Calculated properties

Compound	Symmetry	Case	Method	Net magnetic moment [μB per atom]
CoNi3(100) surface	Imm2, orthorhombic	slab thickness = 4.9 Å	DFT (PBEsol)	1.01
VCo6Ge6	P6/mmm, hexagonal	-	r2SCAN meta-GGA	0.62
FeCr2Se4(010) surface	C2/m, monoclinic	slab thickness = 3.6 Å	DFT (PBEsol)	0.72
CrTi2Te4	C2/m, monoclinic	-	TASK	0.86